DFT results

Hf2VMo2 in R-3m (+1.2% uniaxial strain along [11-20]) was studied in HSE06, where its calculated band gap equals 0.0 eV. Within LDA, CuAl2-type iron digermanide (-1.6% uniaxial strain along [001]) is found to have a volume of 13 Å³/atom. Within WC, Sc2InGaN4 in Pm is found to have a volume of 14 Å³/atom. LiCuAl2Se4 in I-4 was studied in GW (G0W0 from r2SCAN), where its calculated band gap equals 2.9 eV. Within HSE06, CoCu8 in I4/mmm is found to have a volume of 12 Å³/atom. CaIr2SiGe in I4mm was studied in N12, where its density of states within about 0.2 eV of the Fermi level equals 0.289 states/eV per atom. LiGeN in P6_3mc was studied in mBEEF, where its volume equals 12 Å³/atom. LuScB2O6 in R-3 (+0.5% uniaxial strain along [0001]) was studied in r²SCAN, where its energy relative to the unstrained cell equals 0.117 meV/atom and its uniaxial stress, positive in tension equals 0.705 GPa. Within r2SCAN-L, HfAlS in P4/nmm (on the lattice of HfGaS) is found to have a density of states within about 0.2 eV of the Fermi level of 0.329 states/eV per atom. Within r2SCAN+D3(BJ)-ATM, MgZrZnSn in Pmmm is found to have a formation energy of -0.4 eV/atom. Within evGW0@r2SCAN, In4GaP4Sb in Imm2 (at 4.5 GPa) is found to have a calculated smallest direct gap of 1.177 eV. Within PBEsol, BaSrCdMoO6 in F-43m (on the lattice of BaSrZnMoO6) is found to have a static dielectric constant of 123. GeHfN2O in Cm was studied in HSE06, where its calculated smallest direct gap equals 3.619 eV. Within DD-PBE0, CuAlTe2 in Pm (at 1 GPa) is found to have a calculated smallest direct gap of 1.432 eV. Experiment gives CuAlTe2 (chalcopyrite, I-42d) at ambient pressure a band gap of 2.06 eV (300 K). WNbCSi in Pmm2 was studied in PET-MAD-S 1.6 (machine-learned potential), where its bulk modulus equals 232 GPa. Within PBEsol, RbNaGe2H6 in Pm is found to have a static dielectric constant of 9. Cd2Zn2SeTe3 in P-4m2 was studied in LDA, where its bulk modulus equals 53 GPa. MnRhPtAl in F-43m (on the lattice of MnCoPtAl) was studied in MACE-MPA-0 (machine-learned potential) (remark: without LO-TO splitting), where its highest zone-center phonon frequency equals 314 cm-1. Within HSE12, Cu3Sn in I4/mmm (remark: without LO-TO splitting) is found to have a highest zone-center phonon frequency of 195 cm-1. Within PET-OMat-S (machine-learned potential), CuHg2BS4 in I-4 is found to have a shear modulus (Hill average) of 26.55 GPa, a Young's modulus (Hill average) of 70.66 GPa, an elastic constant C11 of 97.08 GPa, an elastic constant C12 of 58.42 GPa, an elastic constant C13 of 59.17 GPa and an elastic constant C33 of 81.19 GPa. InGeSbI6 in P312 was studied in SevenNet-0 (machine-learned potential), where its formation energy equals -0.5 eV/atom. Within PBEsol, Ni3PdAg in C2/c (remark: without LO-TO splitting) is found to have a highest zone-center phonon frequency of 277 cm-1. Sr4SeTeS2 in Cmmm was studied in r²SCAN, where its formation energy equals -2.3 eV/atom. CsIrTe2 in R-3m (+1.5% uniaxial strain along [0001]) was studied in r2SCAN+D3(BJ)-ATM (remark: doubtful), where its mean electronic relative permittivity equals 10.76 and its long-wavelength refractive index (mean over directions) equals 3.280.